Relaxed structures from a DFT study of the gas-phase protolysis RhCl(CO)2 + CH3SH → Rh(CH3S)(CO)2 + HCl

They can include metastable forms and fragments. Learned potentials proposed many of the starting structures.

A free molecule (3 C, 3 H, 2 O, 1 Rh and 1 S atoms, singlet), relaxed in ωB97X-D3(BJ):
10
pbc="F F F"
Rh -0.141 0.42 0.266
C 0.081 -1.707 -0.815
H -0.097 -1.842 -1.89
H 0.726 -2.498 -0.414
H 0.804 -0.785 -0.81
S -1.412 -1.447 0.132
C 1.193 1.766 0.128
O 1.998 2.568 0.041
C -1.236 1.451 1.347
O -1.916 2.074 2.015

The reactants' complex (3 C, 1 Cl, 4 H, 2 O, 1 Rh and 1 S atoms, singlet), relaxed in ωB97X-D3(BJ):
12
pbc="F F F"
Rh 0.541 0.92 0.298
C 0.535 1.825 -1.326
O 0.533 2.372 -2.328
C 0.437 2.51 1.31
O 0.37 3.444 1.951
Cl 0.56 -0.26 2.302
C -0.991 -1.86 -0.44
H -1.709 -1.289 -1.043
H -1.207 -1.728 0.627
H -1.025 -2.918 -0.73
S 0.646 -1.19 -0.802
H 1.308 -1.826 0.182
